Simulation summary

HfZr2GeO8 (I-4, #82) (periodic 1/1 multilayer) was studied in LAK, where its median energy of the optical transitions equals 9.086 eV.
Within DFT-HSE06, Mg4HgCdS2Te3Se (Cm, #8) (periodic 1/1 multilayer) is found to have a formation energy of -0.97 eV/atom.